Formula	Case	Theory	Remark	Gain of s electrons in the atom's sphere (relative to the same atom without the defect)
melt-quenched amorphous InGaZnO4 (quench rate 3 K/ps)	In atom (with a share of the trapped electrons; neighbours O at 2.06, 2.20, 2.27 and 2.54 Å; nearest metal In at 2.88 Å; 1.86 Å from the defect) at an O vacancy (charge 0; the missing O was bonded to 3 In; nearest metals In at 1.9 Å, In at 2.0 Å, In at 2.1 Å, Zn at 2.9 Å and Ga at 3.4 Å)	r²SCAN	a learned potential made the glass	0.15